Crystal & Theory & Remark & Refractive index at 633 nm \\
\hline
57ZnO·30SiO$_{2}$·13GeO$_{2}$ glass & r²SCAN with HSE06's shift & a learned potential made the glass & 1.746 \\
amorphous Si84C16 at 2.224 g/cm³ & r²SCAN with HSE06's shift & a learned potential made the glass; this method failed a lab check: refractive index & 3.887 \\
amorphous SnInOx (Sn:In = 72:28) & r²SCAN with HSE06's shift & a learned potential made the glass & 2.103 \\
amorphous silicon-carbon-hydrogen (35 at.% Si, 57 at.% C and 8 at.% H, ρ = 2.580 g/cm³) & r²SCAN with HSE06's shift & a learned potential made the glass; this method failed a lab check: refractive index & 2.654 \\
amorphous SiC (atomic ratio Si:C = 10:90, ρ = 3.299 g/cm³) & r²SCAN with HSE06's shift & a learned potential made the glass; this method failed a lab check: refractive index & 2.884 \\
amorphous C-Si-B-N (28 at.% Si, 20 at.% B and 10 at.% N, balance C, ρ = 2.914 g/cm³) & r²SCAN with HSE06's shift & a learned potential made the glass; this method failed a lab check: refractive index & 2.806 \\
amorphous InSnOx (In:Sn = 53:47) & r²SCAN with HSE06's shift & a learned potential made the glass & 2.110 \\